First-principles data

| compound | symmetry | method | states at the Fermi level [per eV per atom] |
|---|---|---|---|
| GaInIr | No. 62 | DFT-r2SCAN | 0.28 |
| AuCu15Pt4 | No. 123 | DFT-r2SCAN | 0.31 |
| Mg5ZnGa6 | Immm | DFT-r2SCAN | 0.32 |
| AgMn2Ti3 | No. 123 | DFT-r2SCAN | 0.55 |